Formula & Case & Functional & Remark & E_coads of both molecules before reaction (negative if bound) [eV] & ΔE_r from isolated reactants to desorbed products [eV] & Energy of reaction at the most favorable site found, from isolated reactants to desorbed products [eV] & E(adsorbed products) − E(separated reactants) [eV] \\
\hline
hydroxylated α-cristobalite SiO₂(101) with 4.9 single silanols per nm² & etch step (*NH)2(*O)SiF + HF(g) + H2O(g) → (*NH)(*O)SiF2···*NH2 + H2O(g) (HF adding across the Si-N back bond, with H2O as the proton's relay; NH in place of two of the site's O neighbours), 1.63 nm² cell & HSE06-D3(BJ)//r²SCAN+rVV10 & not checked against measurements & -1.21 & -0.29 & -0.43 & -0.83 \\